MnCuLaGe₂ (I4̄m2, tetragonal) was studied in DFT-r2SCAN, where its volume equals 19.0 Å³ per atom. CdAuNi₂ (P4/mmm, tetragonal) (ε_[100] = +0.5%, uniaxial) was studied in BEEF-vdW, where its lowest Γ-point phonon frequency excluding acoustic modes (imaginary reported as negative) equals 72.52 cm-1. Within DFT-PBEsol, InSrNaF₆ (P312, trigonal) (at 5 GPa) (remark: without LO-TO splitting) is found to have a highest-frequency Γ mode without LO–TO splitting of 517 cm-1. rhombohedral antimony (+1.5% (101̄0) biaxial strain) was studied in DFT-HSE06, where its DOS within ~0.2 eV of EF equals 0.048 states/eV per atom, its energy difference ΔE with respect to the unstrained lattice equals 2.477 meV/atom and its average in-plane normal stress (+ tensile, − compressive) equals 0.887 GPa. Within DFT-PBEsol, scandium dioxide (C2/m, monoclinic) is found to have a lowest Γ-point phonon frequency excluding acoustic modes (imaginary reported as negative) of 194.0 cm-1, an average κL at 300 K of 22.91 W m⁻¹ K⁻¹ and an isotopically pure lattice thermal conductivity κ_pure at 300 K, averaged over x, y and z of 22.93 W m⁻¹ K⁻¹. ZrMgN₂ (R3̄m, rhombohedral) (+2% (0001) biaxial strain) was studied in GW (G0W0 from r²SCAN), where its calculated direct gap Eg,dir equals 3.000 eV. MoZr₅ (Cmmm, orthorhombic) was studied in PET-MAD-S 1.6 (machine-learned potential), where its incompressibility equals 93 GPa. Within DFT-r2SCAN, TaIrPtAl (R3m) (remark: doubtful: it relaxed to a cell whose proportions differ from the given one's by over 8%) is found to have a volume of 15.7 Å³ per atom. Within DFT-r2SCAN, ZnMgC₂N₄ (R3̄m, rhombohedral) (1/1 superlattice) is found to have a calculated energy gap of 3.28 eV. Al₅Cu₃ (P6̄m2, hexagonal) was studied in DFT-r2SCAN, where its DOS within ~0.2 eV of EF equals 0.243 states/eV per atom. Within DFT-r2SCAN, ZrAg₃F₇ (Cm, monoclinic) (same cell size and shape as Ag₃TiF₇) (remark: without LO-TO splitting) is found to have a highest-frequency Γ mode without LO–TO splitting of 563 cm-1. Al₃CuN₂S₂ (P4̄m2, tetragonal) was studied in DFT-PBEsol (remark: without LO-TO splitting), where its highest-frequency Γ mode without LO–TO splitting equals 647 cm-1.